Simulation summary

[r²SCAN+rVV10] Ga2TeSe2 (Cc): energy separation between the two highest valence bands = 0.04 eV
[r²SCAN] KAl3Si3O10(OH)2 (Cc): energy separation between the two highest valence bands = 0.00 eV